When Ba6N2AsP (Fm-3m) is calculated with LDA (remark: doubtful: it includes the strain energy of another functional's geometry), the mixing energy relative to Ba3NAs and Ba3NP in the Pm-3m structure is 0.402 meV/atom.